First-principles data

| Crystal | System | Method | Remark | Result |
|---|---|---|---|---|
| glassy InGaZnO4 | Ga atom (bonded to 4 O at 1.84 to 1.90 Å) (the higher in coupling of 2 such), sample 3, generated by quenching, no defect introduced | LAK on r2SCAN geometries | such values missed their lab check; a learned potential made the glass | ⁷¹Ga quadrupole coupling constant (C_Q) 14.9 MHz |
| Ga-Zn-O in the amorphous phase (Ga:Zn at. ratio 2:1) | Ga atom (bonded to 4 O; 3.38 Å from the defect) at an O vacancy holding two H (charge 0; as two H on metals; the missing O was bonded to 3 Ga; nearest metals Ga at 1.6 Å, Ga at 2.2 Å, Ga at 3.1 Å, Zn at 3.2 Å and Ga at 3.3 Å) | HSE06 on r2SCAN geometries | such values missed their lab check; a learned potential made the glass | ⁷¹Ga quadrupole coupling constant (C_Q) -14.1 MHz |
| glassy Ga2O3 | Ga atom (bonded to 4 O and 1 H; to 5 O without the defect; 1.92 Å from the defect) at an O vacancy holding two H (charge +2; as one H on metal and a hydroxyl; the missing O was bonded to 4 Ga; nearest metals Ga at 1.8 Å, Ga at 2.1 Å, Ga at 2.2 Å, Ga at 2.4 Å and Ga at 3.3 Å) | HSE06 on r2SCAN geometries | such values missed their lab check; a learned potential made the glass | ⁷¹Ga quadrupole coupling constant (C_Q) 16.5 MHz |
| Ga-Zn-O in the amorphous phase (Ga:Zn at. ratio 5:1) | Ga atom (bonded to 4 O; 3.74 Å from the defect) at interstitial H (charge -1; as H on metal; nearest metals Ga at 1.6 Å, Ga at 2.5 Å, Ga at 2.8 Å, Ga at 3.0 Å and Ga at 3.3 Å) | DFT (r2SCAN) | such values missed their lab check; a learned potential made the glass; usually not the lowest form at this charge | ⁷¹Ga quadrupole coupling constant (C_Q) -17.9 MHz; ηQ 0.38 |
| a-InGaZnO (In:Ga:Zn = 1:3:2) | Ga atom (bonded to 4 O; 3.58 Å from the defect) at an O vacancy holding two H (charge +2; as one H on metal and a hydroxyl; the missing O was bonded to 2 Ga and 1 Zn; nearest metals Ga at 1.7 Å, Zn at 1.9 Å, Ga at 2.5 Å, Ga at 3.1 Å and In at 3.5 Å) | LAK on r2SCAN geometries | such values missed their lab check; a learned potential made the glass | ⁷¹Ga quadrupole coupling constant (C_Q) 17.1 MHz |
| a-InGaZnO (In:Ga:Zn = 1:1:2) | Ga atom (bonded to 4 O; 3.20 Å from the defect) at interstitial H (charge -1; as a hydroxyl; nearest metals Zn at 2.4 Å, Ga at 2.6 Å, Ga at 2.7 Å, Zn at 3.0 Å and Ga at 3.0 Å) | LAK on r2SCAN geometries | such values missed their lab check; a learned potential made the glass; metals trap two of the electrons, and in HSE06 such forms are almost never as stable as charge +1 | ⁷¹Ga quadrupole coupling constant (C_Q) 14.3 MHz |
| a-InGaZnO (In:Ga:Zn = 4:2:3) | Ga atom (bonded to 5 O; 3.78 Å from the defect) at an O vacancy holding one H (charge +1; as H on metal; the missing O was bonded to 3 In and 1 Zn; nearest metals In at 2.1 Å, In at 2.3 Å, Zn at 2.3 Å, In at 2.4 Å and Zn at 3.2 Å) | LAK on r2SCAN geometries | such values missed their lab check; a learned potential made the glass; the sign means little, as η is near 1 | ⁷¹Ga quadrupole coupling constant (C_Q) -7.3 MHz |
| In-Ga-O in the amorphous phase (In:Ga at. ratio 1:5) | Ga atom (bonded to 4 O; 3.72 Å from the defect) at interstitial H (charge -1; as a hydroxyl; nearest metals Ga at 2.5 Å, Ga at 2.5 Å, Ga at 2.7 Å, Ga at 3.0 Å and Ga at 3.1 Å) | HSE06 on r2SCAN geometries | such values missed their lab check; a learned potential made the glass; metals trap two of the electrons, and in HSE06 such forms are almost never as stable as charge +1; includes a lasting rearrangement of the glass | ⁷¹Ga quadrupole coupling constant (C_Q) 14.9 MHz |